* normal Ge-O bond in the near-interface region of the HfO2/Ge(001) stack, 0.0 Å into the Ge from interface 1, the upper (001) face of Ge against HfO2, total charge 0, reaction: Ge-O + H2 → Ge-H + H-O: HSE06 (remark: one path at one site in one model; the bonds that change differ from those named; an end point may not be fully relaxed; the path dips below its start; not checked against measurements) energy of the initial state relative to the neutral site alone and H2 in the gas 0.22 eV
* O vacancy near the interface of SiO2 on Si0.5Ge0.5(001) strained to Si, 2.0 Å into the amorphous SiO2 from interface 1, total charge 0, reaction: Si-Si + H2 → Si-H + H-Si: HSE06 (remark: one path at one site in one model; may include a change elsewhere in the stack; not checked against measurements) energy of the initial state relative to the neutral site alone and H2 in the gas 0.29 eV, energy of the transition state relative to the neutral site alone and H2 in the gas 2.13 eV, energy of the final state relative to the neutral site alone and H2 in the gas -0.33 eV
* O vacancy in the interfacial region of orthorhombic HfO2(100) on amorphous SiO2, 3.0 Å into the orthorhombic HfO2 from interface 1, total charge 0, reaction: among the atoms of the O vacancy + H2, a step that breaks Hf-H and forms Hf-H and Hf-H: HSE06 (remark: one path at one site in one model; the start was held apart, and is no minimum; not checked against measurements) energy of the initial state relative to the neutral site alone and H2 in the gas -0.40 eV
* an O vacancy near the interface of amorphous ZrO2 on amorphous Al2O3, 0.6 Å into the amorphous ZrO2 from interface 1, total charge 0, reaction: the O vacancy + H2 → 2 H on its cations: RPBE (remark: one path at one site in one model; the H2 is bound to the site; an end point may not be fully relaxed; the start is hardly a minimum; not checked against measurements) energy of the initial state relative to the neutral site alone and H2 in the gas 0.85 eV